DFT results

* Ni in place of one Si atom 5.4 Å below the Si-terminated C49-TiSi2(021) surface, axes a < c < b: r²SCAN+rVV10 on rescaled rev-vdW-DF2 geometries (remark: the same calculation in rev-vdW-DF2 missed its lab check on pure metals; the real surface would probably be partly covered by its own adatoms; not fully relaxed) substitution energy (Ni taken from ferromagnetic solid Ni, Si returned to solid Si) 0.55 eV